Computed values

[DFT-PBEsol] Pb5S2SeTe2 (I4mm): orientationally averaged effective hole mass (harmonic average) = 0.257 m₀
[DFT-PBEsol] monoclinic KBrCl₆ (C2/m, no. 12) (remark: doubtful): orientationally averaged effective hole mass (harmonic average) = 1.104 m₀